Computed values

formula & system & method & remark & In 3d core-level binding energy shift relative to the In average in the defect-free film [eV] \\
\hline
amorphous InGaZnO4 & In atom (with a share of the trapped electrons; neighbours O at 2.19, 2.30, 2.37 and 2.56 Å; nearest metal Zn at 2.87 Å; 2.26 Å from the defect) at an O vacancy holding one H (charge -1; as H on metal; the missing O was bonded to 2 In and 2 Zn; nearest metals Zn at 1.6 Å, Zn at 2.2 Å, In at 2.3 Å, In at 2.6 Å and Zn at 3.1 Å) & LAK ΔSCF on r2SCAN geometries & not checked against measurements; a learned potential made the glass; it may ionize in a larger cell; metals trap two of the electrons, and in HSE06 such forms are almost never as stable as charge +1; includes a lasting rearrangement of the glass; without the cell's charged background, about 0.2 eV higher per unit of positive charge & -0.79 \\